orthorhombic Rb-Al-Bi compound Rb3Al2Bi3 (space group Cmcm, no. 63) / HSE06 hybrid DFT / theoretical bandgap energy 0.85 eV
orthorhombic iron bromide (FeBr2) (space group Ibam, no. 72) / HSE06 hybrid DFT / theoretical bandgap energy 3.53 eV
orthorhombic cobalt boride (Co5B16) (space group Pmma, no. 51) / r2SCAN meta-GGA / NN B–B separation 1.64 Å / shortest Co–B distance 1.96 Å
cubic silver tantalum selenide (Ag3TaSe4) (space group P-43m, no. 215) / r2SCAN+rVV10 / average volume of silver atoms by Bader partitioning 23.4 Å3 / average volume of tantalum atoms by Bader partitioning 15.2 Å3 / average volume of selenium atoms by Bader partitioning 35.3 Å3
LaPt4GaAl2 (space group R-3m) / r2SCAN meta-GGA / worst-axis ρ0λ 54.9 ×10⁻¹⁶ Ω m²
cubic Mg-Rh-Ag-In compound MgRhAgIn (space group F-43m, no. 216) / r2SCAN meta-GGA / ε2 at 0.5 eV excluding the intraband (Drude) term 46 / ε2 at 0.75 eV excluding the intraband (Drude) term 18 / ε2 at 1 eV excluding the intraband (Drude) term 6.5 / ε2 at 1.25 eV excluding the intraband (Drude) term 3.6 / ε2 at 1.5 eV excluding the intraband (Drude) term 5.1 / ε2 at 2 eV excluding the intraband (Drude) term 7.5
orthorhombic Mn-Pd-In compound Mn2Pd3In (space group Cmmm, no. 65) / r2SCAN meta-GGA / worst-axis ρ0λ 41.8 ×10⁻¹⁶ Ω m²
rhombohedral Li3CmTe3 (space group R-3, no. 148) / r2SCAN+rVV10 shifted to the HSE06 gap / ordinary refractive index at 589 nm 2.57 / c-axis refractive index at 589 nm 2.58
tetragonal La2MnAgAs2O2 (space group P-4m2, no. 115) / r2SCAN + SOC / magnetocrystalline anisotropy energy per unit volume -0.53 MJ/m³ / magnetocrystalline anisotropy energy -0.52 meV per magnetic atom / spin magnetization μ₀M 0.30 T
tetragonal Ca-Y-Ag compound CaY4Ag5 (space group P4/mmm, no. 123) / r2SCAN meta-GGA / shortest Y–Ag distance 3.08 Å / shortest Ca–Ag distance 3.25 Å
rhombohedral magnesium manganese fluoride (MgMn2F6) (space group R-3, no. 148) / r2SCAN+U / conduction-band density-of-states effective mass 0.37 m₀ / Nc at room temperature 5.6e+18 cm^-3 / energy separation to the next conduction band of the same spin 4.70 eV / energy separation to the opposite-spin conduction band minimum 0.81 eV / mh 29 m₀ / hole DOS mass mdh 20 m₀
tetragonal ordered Mg0.5Cd0.5Se (space group P-4m2, no. 115) / r2SCAN+rVV10 shifted to the HSE06 gap / n(0) 2.27 / optical dielectric constant 5.14 / index of refraction at 589 nm 2.42 / birefringence Δn at long wavelengths 0.003 / birefringence Δn at 589 nm 0.006 / direct-transition absorption onset at α = 1 × 10⁴ cm⁻¹ 2.53 eV